DFT results

crystal  case  method  remark  dTS(H–Cl) of the bond formed in the reaction [angstrom]  dTS(Si–O) of the bond formed in the reaction [angstrom]  dTS(H–O) of the bond formed in the reaction [angstrom]  shorter of the two scissile oxygen–hydrogen bond distances at the transition state [angstrom]  oxygen–hydrogen distance in the transition state for the longer of the two such bonds broken in the reaction [angstrom]  dTS(Si–Cl) of the bond cleaved in the reaction [angstrom]
amorphous SiO2 with 4.1 OH/nm²  reaction O-H* + SiCl4 → O-SiCl3* + HCl, 1.45 nm² cell  r2SCAN+rVV10  one patch of a glass that a learned potential made; the slab has a lower form  2.43  1.89  1.42  0.98  1.05  2.26